Computed values

compound  system  functional  remark  O K-edge NEXAFS onset shift referenced to the same atom without the defect [eV]  defect-induced shift of the same atom's O K-edge absorption centroid [eV]
a-In–Ga–Zn–O with cation ratio In:Ga:Zn = 1:1:4  O atom (neighbours Ga at 1.90 Å (which has 4 O), Ga at 1.93 Å (4 O), Zn at 2.04 Å (4 O), In at 2.33 Å (5 O); 3.16 Å from the defect) at an O vacancy (charge 0; the missing O was bonded to 2 In and 2 Zn; nearest metals In at 1.5 Å, Zn at 1.8 Å, Zn at 2.2 Å, Ga at 3.0 Å and In at 3.1 Å)  LAK with a full core hole on r²SCAN geometries  such values missed their lab check; a learned potential made the glass  0.84  0.28
amorphous InGaZnO₄ with a low mass density of 4.75 g cm⁻³  O atom (of a hydroxyl; neighbours In at 2.18 Å (which has 5 O), In at 2.26 Å (5 O), In at 2.28 Å (5 O); H at 0.999 Å; 1.0 Å from the defect) at interstitial H (charge +1; as a hydroxyl; nearest metals In at 2.5 Å, In at 2.5 Å, Zn at 2.6 Å, In at 2.7 Å and In at 2.7 Å)  r²SCAN with half a core hole  such values missed their lab check; a learned potential made the glass  1.97  1.65
amorphous In-Ga mixed oxide with a molar In-to-Ga ratio of 3:1  O atom (neighbours In at 2.12 Å (which has 5 O), In at 2.21 Å (5 O), In at 2.21 Å (6 O), In at 2.23 Å (6 O); 2.67 Å from the defect) at an O vacancy (charge 0; the missing O was bonded to 4 In; nearest metals In at 1.8 Å, In at 2.0 Å, In at 2.4 Å, In at 2.6 Å and In at 3.3 Å)  LAK with a full core hole on r²SCAN geometries  such values missed their lab check; a learned potential made the glass; it may ionize in a larger cell  -0.38  0.01
a-In–Ga–Zn–O with cation ratio In:Ga:Zn = 2:3:1  O atom (neighbours Ga at 1.89 Å (which has 5 O), In at 2.12 Å (5 O), In at 2.34 Å (6 O), In at 2.42 Å (4 O); 2.52 Å from the defect) at an O vacancy (charge 0; the missing O was bonded to 2 In, 1 Ga and 1 Zn; nearest metals In at 1.9 Å, Ga at 2.2 Å, Zn at 2.4 Å, In at 2.8 Å and Ga at 3.5 Å)  r²SCAN with a full core hole  such values missed their lab check; a learned potential made the glass  -0.13  -0.44